DFT results

[r2SCAN] Zr5AgSb3 (space group P63/mcm): net magnetic moment = 0.00 μB/atom
[r2SCAN+rVV10] FeNiP (space group No. 129): volume = 11.3 Å³/atom